crystal  symmetry  case  theory  remark  result
hcp ruthenium  -  Si–vacancy pair moving on the Ru sublattice, path: the lowest for long-range travel  DFT (PBEsol)  a rival form or path lies close; this method missed its lab check  migration barrier at a hydrostatic volumetric strain of -1.5% 1.922 eV; migration barrier at a hydrostatic volumetric strain of +1.5% 1.800 eV; activation energy for migration under -2% biaxial strain in the (001) plane 2.007 eV; activation energy for migration under +2% biaxial strain in the (001) plane 1.671 eV; lowest migration barrier over all orientations with uniaxial stress along [100] giving -1% strain 1.807 eV; lowest migration barrier over all orientations with uniaxial stress along [100] giving +1% strain 1.796 eV
monoclinic zirconia  #14  F–vacancy pair moving on the O sublattice, path: the lowest for long-range travel within one plane, charge +3  r2SCAN meta-GGA  the pair may not be bound; a rival form or path lies close; not checked against measurements  migration barrier at a hydrostatic volumetric strain of -1.5% 1.211 eV; migration barrier at a hydrostatic volumetric strain of +1.5% 1.315 eV; activation energy for migration under -2% biaxial strain in the (001) plane 1.227 eV; activation energy for migration under +2% biaxial strain in the (001) plane 1.257 eV; E_m under [100] uniaxial stress at -1% strain 1.251 eV; E_m under [100] uniaxial stress at +1% strain 1.282 eV
diamond (carbon)  -  interstitial H diffusion, path: the lowest for long-range travel, charge +1  r2SCAN meta-GGA  this method missed its lab check  migration barrier at a hydrostatic volumetric strain of -1.5% 0.158 eV; migration barrier at a hydrostatic volumetric strain of +1.5% 0.252 eV; migration energy at -2% biaxial strain in the (001) plane for the most favorable orientation 0.106 eV; migration energy at +2% biaxial strain in the (001) plane for the most favorable orientation 0.329 eV; lowest migration barrier over all orientations with uniaxial stress along [110] giving -1% strain 0.217 eV; lowest migration barrier over all orientations with uniaxial stress along [110] giving +1% strain 0.277 eV
alpha-Al2O3  R-3c  Ge migration by the interstitial mechanism, path: the lowest for long-range travel within one plane, charge 0  r2SCAN meta-GGA  a rival form or path lies close; not checked against measurements  migration barrier at a hydrostatic volumetric strain of -1.5% 2.164 eV; migration barrier at a hydrostatic volumetric strain of +1.5% 1.888 eV; activation energy for migration under -2% biaxial strain in the (001) plane 2.260 eV; activation energy for migration under +2% biaxial strain in the (001) plane 1.597 eV; lowest migration barrier over all orientations with uniaxial stress along [100] giving -1% strain 1.940 eV; lowest migration barrier over all orientations with uniaxial stress along [100] giving +1% strain 1.842 eV
CuAu-type In0.5Ga0.5As  -  interstitial Ni diffusion, an ordered alloy, path: the lowest for long-range travel, charge 0  r2SCAN meta-GGA  a rival form or path lies close; not checked against measurements  migration barrier at a hydrostatic volumetric strain of -1.5% 0.529 eV; migration barrier at a hydrostatic volumetric strain of +1.5% 0.539 eV; activation energy for migration under -2% biaxial strain in the (001) plane 0.497 eV; activation energy for migration under +2% biaxial strain in the (001) plane 0.507 eV; activation energy for migration in the most favorable orientation, uniaxially stressed to -1% strain along [100] in tetragonal-cell indexing 0.548 eV; activation energy for migration in the most favorable orientation, uniaxially stressed to +1% strain along [100] in tetragonal-cell indexing 0.553 eV
monoclinic hafnium oxide  -  interstitial Na diffusion, path: the lowest for long-range travel within one plane, charge +1  r2SCAN meta-GGA  a rival form or path lies close; not checked against measurements  migration barrier at a hydrostatic volumetric strain of -1.5% 2.723 eV; migration barrier at a hydrostatic volumetric strain of +1.5% 2.667 eV; activation energy for migration under -2% biaxial strain in the (001) plane 3.023 eV; activation energy for migration under +2% biaxial strain in the (001) plane 2.316 eV; E_m under [100] uniaxial stress at -1% strain 2.679 eV; E_m under [100] uniaxial stress at +1% strain 2.694 eV
CaF2-type nickel disilicide  -  P–vacancy pair moving on the Si sublattice, path: the lowest for long-range travel  DFT (PBEsol)  not checked against measurements  migration barrier at a hydrostatic volumetric strain of -1.5% 1.338 eV; migration barrier at a hydrostatic volumetric strain of +1.5% 1.265 eV; migration energy at -2% biaxial strain in the (001) plane for the most favorable orientation 1.286 eV; migration energy at +2% biaxial strain in the (001) plane for the most favorable orientation 1.235 eV; lowest migration barrier over all orientations with uniaxial stress along [100] giving -1% strain 1.304 eV; lowest migration barrier over all orientations with uniaxial stress along [100] giving +1% strain 1.288 eV
anatase (titanium dioxide)  -  interstitial Cl diffusion, path: the lowest for long-range travel within one plane, charge +1  r2SCAN meta-GGA  a rival form or path lies close; not checked against measurements  migration barrier at a hydrostatic volumetric strain of -1.5% 1.180 eV; migration barrier at a hydrostatic volumetric strain of +1.5% 1.024 eV; activation energy for migration under +2% biaxial strain in the (001) plane 1.096 eV; lowest migration barrier over all orientations with uniaxial stress along [100] giving -1% strain 1.030 eV; lowest migration barrier over all orientations with uniaxial stress along [100] giving +1% strain 1.037 eV